First-principles data

compound	space group	theory	energy of formation [eV per atom]
triclinic InZn3HgLiS6	P1, #1	DFT-r2SCAN	-0.90
LuW2SiS7	P312	HSE06+D3	-1.13